Computed values

r2SCAN+rVV10 gives half-Heusler BiPtCe an electron density of states mass of 0.17 m_e, an effective density of conduction states at 300 K of 1.8e+18 per cm³, a distance to the next conduction band of its spin of 0.28 eV, a hole mass of 4.6 m_e, a hole density of states mass of 6.4 m_e and an effective density of valence states at 300 K of 4.1e+20 per cm³.
r2SCAN+U predicts that La2FeInO6 (space group P21/c) has an electron density of states mass of 14 m_e, an effective density of conduction states at 300 K of 1.3e+21 per cm³, a distance to the next conduction band of its spin of 0.00 eV, a hole mass of 1.3 m_e, a hole density of states mass of 2.5 m_e and an effective density of valence states at 300 K of 9.9e+19 per cm³.
r2SCAN+U gives Mn₃NiLi₃O₈ (space group No. 2) an electron density of states mass of 0.78 m_e, an effective density of conduction states at 300 K of 1.7e+19 per cm³, a distance to the next conduction band of its spin of 0.62 eV, a distance to the conduction bottom of the other spin of 0.83 eV, a hole mass of 1.6 m_e and a hole density of states mass of 1.2 m_e.
r2SCAN+rVV10 predicts that At₂Br (space group No. 5) has an electron density of states mass of 2.1 m_e, an effective density of conduction states at 300 K of 7.5e+19 per cm³, a distance to the next conduction band of 0.67 eV, a hole mass of 1.5 m_e, a hole density of states mass of 1.6 m_e and an effective density of valence states at 300 K of 4.9e+19 per cm³.
r2SCAN+U predicts that CoFe2F8 (space group I-42m) has an electron density of states mass of 48 m_e, an effective density of conduction states at 300 K of 8.3e+21 per cm³, a distance to the next conduction band of its spin of 0.00 eV, a hole density of states mass of 23 m_e, an effective density of valence states at 300 K of 2.7e+21 per cm³ and a distance to the next valence band of its spin of 0.06 eV.
r²SCAN gives ScMgLiF₆ (space group No. 102) an electron density of states mass of 9.7 m_e, an effective density of conduction states at 300 K of 7.6e+20 per cm³, a distance to the next conduction band of 0.00 eV, a hole mass of 3.7 m_e, a hole density of states mass of 3.5 m_e and an effective density of valence states at 300 K of 1.7e+20 per cm³.
r²SCAN predicts that InPdF₆ (space group No. 2) has an electron density of states mass of 4.5 m_e, an effective density of conduction states at 300 K of 2.4e+20 per cm³, a distance to the next conduction band of its spin of 0.51 eV, a hole mass of 13 m_e, a hole density of states mass of 10 m_e and an effective density of valence states at 300 K of 8e+20 per cm³.
r²SCAN gives SrRh₂Se₄O₁₂ (space group No. 10) an electron density of states mass of 3.4 m_e, an effective density of conduction states at 300 K of 1.6e+20 per cm³, a distance to the next conduction band of 0.09 eV, a hole mass of 3.4 m_e, a hole density of states mass of 4.8 m_e and an effective density of valence states at 300 K of 2.6e+20 per cm³.
r²SCAN gives Ta₃AsP₆O₂₄ (space group No. 146) an electron density of states mass of 4.9 m_e, an effective density of conduction states at 300 K of 2.7e+20 per cm³, a distance to the next conduction band of 0.00 eV, a hole mass of 7.2 m_e, a hole density of states mass of 12 m_e and an effective density of valence states at 300 K of 1.1e+21 per cm³.
r²SCAN predicts that GaReSi (space group No. 129) has an electron density of states mass of 1.4 m_e, an effective density of conduction states at 300 K of 4.1e+19 per cm³, a distance to the next conduction band of 1.45 eV, a hole mass of 0.38 m_e, a hole density of states mass of 1.2 m_e and an effective density of valence states at 300 K of 3.3e+19 per cm³.
r2SCAN+U gives β-CoCsO₂ an electron density of states mass of 23 m_e, an effective density of conduction states at 300 K of 2.8e+21 per cm³, a distance to the next conduction band of its spin of 0.10 eV, a hole mass of 6.5 m_e, a hole density of states mass of 8.7 m_e and an effective density of valence states at 300 K of 6.4e+20 per cm³.
r2SCAN+rVV10 gives SnCsI₃ (space group No. 62) an electron density of states mass of 0.59 m_e, an effective density of conduction states at 300 K of 1.1e+19 per cm³, a distance to the next conduction band of 0.01 eV, a hole mass of 0.11 m_e, a hole density of states mass of 0.10 m_e and an effective density of valence states at 300 K of 8.5e+17 per cm³.
r²SCAN gives K3Cu2HP4O14 (space group P-1) an electron density of states mass of 17 m_e, an effective density of conduction states at 300 K of 1.8e+21 per cm³, a distance to the next conduction band of its spin of 0.00 eV, a hole mass of 7.8 m_e, a hole density of states mass of 6.2 m_e and an effective density of valence states at 300 K of 3.8e+20 per cm³.
r²SCAN gives K2FeC4O4 (space group Fddd) an electron density of states mass of 7.8 m_e, an effective density of conduction states at 300 K of 5.5e+20 per cm³, a distance to the next conduction band of 0.00 eV, a hole mass of 12 m_e, a hole density of states mass of 13 m_e and an effective density of valence states at 300 K of 1.2e+21 per cm³.
r2SCAN+U predicts that RbFeH₂P₂O₆ (space group No. 186) has an electron density of states mass of 12 m_e, an effective density of conduction states at 300 K of 1e+21 per cm³, a distance to the next conduction band of its spin of 0.00 eV, a hole mass of 2.1 m_e, a hole density of states mass of 3.9 m_e and an effective density of valence states at 300 K of 1.9e+20 per cm³.
r2SCAN+rVV10 gives Cd₄TeSeS₂ (space group No. 121) an electron density of states mass of 0.12 m_e, an effective density of conduction states at 300 K of 1e+18 per cm³, a distance to the next conduction band of 2.25 eV, a hole mass of 0.68 m_e, a hole density of states mass of 1.6 m_e and an effective density of valence states at 300 K of 5e+19 per cm³.